According to GGA-PBEsol, cubic SbPt7 (#225) has an E_form of -0.10 eV per atom.
At the DFT-LDA level, Co3Cu5 (P2/m) (remark: doubtful: it includes the strain energy of another functional's geometry) shows an E_form of 0.19 eV per atom.
According to GGA-PBE, Ti3NiO6 (R3) has an E_form of -2.52 eV per atom.
According to GGA-PBE, rhombohedral In7Te10 (#155) has an E_form of -0.32 eV per atom.
At the WC level, orthorhombic Lu2In3Sn3 (#25) shows an E_form of -0.39 eV per atom.
At the AM05 level, cubic perovskite lanthanum titanium trioxide (remark: doubtful: it includes the strain energy of another functional's geometry) shows an E_form of -3.40 eV per atom.
According to vdW-DF-cx, orthorhombic ordered Sn0.5Ge2.5V2 (#44) (remark: doubtful: it includes the strain energy of another functional's geometry) has an E_form of 0.16 eV per atom.
According to GGA-PBEsol, Sn2AlTaO6 (P4/mmm) (remark: doubtful: it includes the strain energy of another functional's geometry) has an E_form of -2.30 eV per atom.
At the WC level, Sr2HfSnO6 (I4/m) shows an E_form of -3.06 eV per atom.
At the r²SCAN+SOC level, tetragonal Li3PS2Se2 (#111) (Cmm2-ordered, unlike-pair fraction 57%) (remark: doubtful: it includes the strain energy of another functional's geometry) shows an E_form of -0.98 eV per atom.
According to AM05, hexagonal Ba3PbTa2O9 (#194) (remark: doubtful: it includes the strain energy of another functional's geometry) has an E_form of -2.82 eV per atom.
At the PET-OMAD-S (machine-learned potential) level, rhombohedral CdPbSeTe (#160) shows an E_form of -0.30 eV per atom.
At the PET-OMat-S (machine-learned potential) level, cubic lutetium monotelluride (#216) shows an E_form of -0.68 eV per atom.
According to DFT-LDA, trigonal ordered AlAs0.5Sb0.5 (#156) has an E_form of -0.27 eV per atom.
According to SevenNet-l3i5 (machine-learned potential), Ru3CoNi4 (P2/m) has an E_form of 0.13 eV per atom.
At the DFT-LDA level, Ti2CS MAX phase (remark: doubtful: it includes the strain energy of another functional's geometry) shows an E_form of -1.55 eV per atom.